| Formula | Case | Method | Remark | log10 of the diffusion pre-exponential factor D0 in cm²/s, charge state +1, 100 to 400 °C |
|---|---|---|---|---|
| H at an interstitial site in amorphous In-Ga oxide (In:Ga = 3:1 at. ratio) | 180-atom sample no. 1 | HSE06 (relaxed in HSE06) + transition-state theory with r2SCAN prefactors | a learned potential made the glass; the activation energy is too high, to judge by measurements | -1.1 |